First-principles data

crystal & space group & system & method & remark & result \\
\hline
FeIr3 intermetallic & Pm-3m, No. 221 & Al dopant on a Fe site, 1 of 8 replaced & DFT-PBEsol & doubtful & mean density of states in a window of roughly ±0.4 eV centred on EF 1.119 states/eV per atom; electron spin polarization in an energy window around EF 7.01 %; net spin magnetic moment per cell 2.184 μ_B; largest local magnetic moment (spin contribution) 2.303 μ_B \\
MnSnIn4S8 (manganese tin indium sulfide) & R3m, No. 160 & neutral vacancy on the In sublattice (6-fold site), 28-atom supercell & DFT (LDA) & not the ground state & mean density of states in a window of roughly ±0.4 eV centred on EF 0.290 states/eV per atom; electron spin polarization in an energy window around EF -16.63 %; net spin magnetic moment per cell 6.439 μ_B; largest local magnetic moment (spin contribution) 3.158 μ_B \\
Ba3Zr2TaO9 (barium zirconium tantalum oxide) & P-3m1, No. 164 & - & v2-sregTM & - & mean density of states in a window of roughly ±0.4 eV centred on EF 0.189 states/eV per atom \\
HfZr3P4 (hafnium zirconium phosphide) & P3m1, No. 156 & neutral vacancy on the P sublattice (site 3 of 4), 32-atom supercell & DFT-PBEsol & - & mean density of states in a window of roughly ±0.4 eV centred on EF 0.401 states/eV per atom \\
Ni5Si2 (nickel silicide) & Cccm, No. 66 & neutral vacancy on the Ni sublattice (12-fold site), 28-atom supercell & DFT-PBEsol & doubtful: it relaxed to a cell whose proportions differ from the given one's by over 8% & mean density of states in a window of roughly ±0.4 eV centred on EF 0.583 states/eV per atom \\
Zr4RuN2 (zirconium ruthenium nitride) & Cmcm, No. 63 & F dopant on a N site, 1 of 8 replaced & DFT-PBEsol & doubtful: it relaxed to a cell whose proportions differ from the given one's by over 8% & mean density of states in a window of roughly ±0.4 eV centred on EF 0.519 states/eV per atom \\
SrMg8Zn4 intermetallic & C2/m, No. 12 & neutral vacancy on the Zn sublattice, 26-atom supercell & DFT-HSE06 & - & mean density of states in a window of roughly ±0.4 eV centred on EF 0.345 states/eV per atom \\
SnSeTe & Pnma, No. 62 & Bi dopant on a Sn site, 1 of 8 replaced & DFT-r2SCAN & - & mean density of states in a window of roughly ±0.4 eV centred on EF 0.246 states/eV per atom \\